First-principles data

Ca4MgCu (space group F-43m) | r²SCAN | net magnetic moment 0.00 μB per atom